DFT results

ZrSnTe4 (Cmc21) / r²SCAN+rVV10 / κL along b at room temperature (r2SCAN, phonon BTE): 0.83 W/mK / cutoff MFP giving half of the total lattice thermal conductivity at room temperature by the BTE with the r2SCAN meta-GGA: 45.6 nm / four-phonon (4ph) share of scattering among the phonons responsible for heat transport at room temperature from the Peierls–Boltzmann equation in r2SCAN: 5.3 %
gamma-Ca2SiO4 (Pnma) / r²SCAN / κL along b at room temperature (r2SCAN, phonon BTE): 8.11 W/mK / c-axis phonon thermal conductivity κph at room temperature (Boltzmann transport equation, r²SCAN meta-GGA): 8.93 W/mK / cutoff MFP giving half of the total lattice thermal conductivity at room temperature by the BTE with the r2SCAN meta-GGA: 30.8 nm / r2SCAN-BTE orientationally averaged lattice thermal conductivity at room temperature in the isotopically pure limit: 7.55 W/mK / four-phonon (4ph) share of scattering among the phonons responsible for heat transport at room temperature from the Peierls–Boltzmann equation in r2SCAN: 4.2 % / LTC in the direction of easiest heat flow at room temperature from the phonon Boltzmann equation at the r2SCAN level: 8.93 W/mK